DFT results

When Ca2LaInCu2Se6 (space group Pm) is calculated with SevenNet-l3i5 (machine-learned potential), the bulk modulus K is 43 GPa.

When WMg$_{6}$ (space group Fm-3m) is calculated with OFR2, the electronic density of states near the Fermi level (within about 0.2 eV) is 1.116 states/eV per atom.

When Zn$_{2}$AlBiO$_{6}$ (space group R3) is calculated with r²SCAN, the conduction-band effective mass is 0.25 m₀.

When NbCo6Si5 (space group Cmmm) (at 6 GPa) is calculated with r²SCAN, the electronic density of states near the Fermi level (within about 0.4 eV) is 0.649 states/eV per atom.

We ran MEAM (force field) on Mn$_{2}$Fe$_{5}$Ni$_{3}$ (space group P2/m) and found that its Hill shear modulus is 48.26 GPa, its VRH Young's modulus is 132.0 GPa, its Voigt-Reuss-Hill Poisson ratio ν$_{VRH}$ is 0.368, its longitudinal sound speed in the polycrystalline material is 5.374 km s⁻¹, its shear sound speed (polycrystalline) is 2.457 km s⁻¹ and its elastic Debye temperature θ$_{D}$ is 362.8 K.

When SO$_{2}$ (space group Aea2) (at 1 gigapascals) is calculated with TM, the conduction-band effective mass is 2.52 m₀.

When VSnSe$_{2}$Te$_{2}$ (space group P2/m) is calculated with rVV10 (remark: not the ground state), the formation enthalpy is -0.28 eV per atom.

When AgSbSe (space group Pnma) (-1.6% axial strain in the [001] direction) is calculated with r²SCAN, the E$_{strained}$ − E$_{unstrained}$ is 0.575 meV per atom and the uniaxial stress σ (positive in tension) is -0.388 GPa.